Calculated properties

compound & case & method & remark & result \\
\hline
Rh(CH2CHCH2)(CO)2 adsorbed on Si-terminated MnP-type RhSi(011) (axes b < a < c) precovered with 7.6 CH3 per nm² & in-plane cell area 1.58 nm² & rev-vdW-DF2 & the layer rearranges into a higher form than its reference, and a lower one may exist; the search may have missed a lower arrangement of the layer & net Bader charge on the adsorbate -1.42 e; work function change on adsorption 0.00 eV; highest harmonic wavenumber of the adsorbate 3158 cm-1 \\
HBr on Ge(110) whose top Ge atoms each carry one H & intact molecule, surface coverage 0.74 nm^-2 & r2SCAN+rVV10 & - & net Bader charge on the adsorbate -0.03 e; vacuum level shift on adsorption 0.24 eV \\
adsorbed H2O on Me-amd-precovered (2.5 nm⁻²) Ir(111) & 1.61 nm² cell, Me-amd: N,N'-dimethylacetamidinate & rev-vdW-DF2 & - & net Bader charge on the adsorbate -0.06 e; work function change on adsorption 0.19 eV; highest harmonic wavenumber of the adsorbate 3575 cm-1 \\
CH2OH adsorbed on CH3-precovered Ru(0001) with 5.9 CH3 per nm² & in-plane cell area 1.02 nm² & rev-vdW-DF2 & - & net Bader charge on the adsorbate -0.28 e; work function change on adsorption 0.12 eV; highest harmonic wavenumber of the adsorbate 3553 cm-1 \\